According to r²SCAN, Cl diffusion in bulk Cu (remark: this method missed its lab check) has an Arrhenius activation energy for diffusion, including any point-defect formation term of 1.44 eV.